{"compound": "the reaction Al(C2H5)2(Cp)* → Al(C2H5)2* + (Cp)* on Al-terminated NiAl(100)", "method": "RPBE//rev-vdW-DF2", "remark": "no saddle was found on the path", "barrier along the proposed path, relative to the gas-phase reactant [eV]": -1.07}
{"compound": "amorphous In-Ga-Zn oxide (In:Ga:Zn = 2:3:1)", "system": "O atom (bonded to 2 Ga and 1 Zn; 2.85 Å from the defect) at an O vacancy holding two H (charge +2; as one H on metal and a hydroxyl; the missing O was bonded to 1 In and 2 Ga; nearest metals Ga at 1.9 Å, In at 1.9 Å, Ga at 3.1 Å, Ga at 3.2 Å and Ga at 3.6 Å)", "method": "r²SCAN", "remark": "not checked against measurements; a learned potential made the glass; includes a lasting rearrangement of the glass; without the cell's charged background, about 0.2 eV higher per unit of positive charge; with the core hole its sign may differ", "initial-state ΔBE(O 1s) vs. the O mean in the defect-free film [eV]": 0.37, "defect-induced initial-state shift in the O 1s binding energy of the same atom [eV]": 0.07}